DFT results

DFT-PBEsol gives Na3PSe3S (R3m, #160) (remark: doubtful) a static dielectric constant of 11.

DFT-r2SCAN predicts that Sc2SiGeO7 (Cm, #8) has a static dielectric constant of 11.

DFT-PBEsol predicts that Cs4RbCuO2Te (P4/mmm, #123) (remark: doubtful) has a static dielectric constant of 11.

DFT-PBEsol predicts that CdZn3S2Se2 (Pm) has a static dielectric constant of 10.

DFT-r2SCAN gives MgZnK2F6 (Fm-3m) a static dielectric constant of 7.

PBEsol+U gives AgZnPO4 (silver zinc phosphate) (I-4, #82) (-1.6% (001) biaxial strain) a static dielectric constant of 7.

r2SCAN+D3(BJ)-ATM gives K3RbCdAs2 (R3m, #160) (remark: doubtful) a static dielectric constant of 8.

DFT-PBEsol gives CaTlO6Br (P312, #149) (remark: doubtful) a static dielectric constant of 19.